PBEsol on HSE06 geometries run on 4H-carborundum, O_i-H_i, 4H polytype, charge 0, spin 1/2, about C1 symmetry, nucleus: C with 4 Si at 1.87 to 1.90 Å, 4.57 Å from the atom with the most spin (remark: this charge is never the stable one) finished: A_iso(¹³C) = 21.2 MHz, dipolar ¹³C hyperfine coupling constant T (A∥ = a_iso + 2T) = 1.07 MHz, spin-up minus spin-down electron count in the atom's Voronoi cell = 0.013 electrons